When the (100) surface plane of Cs2AuH5 (space group I4mm) (9.3 Å thin film) is calculated with DFT (PBEsol), the γ_surf is 0.2 J/m².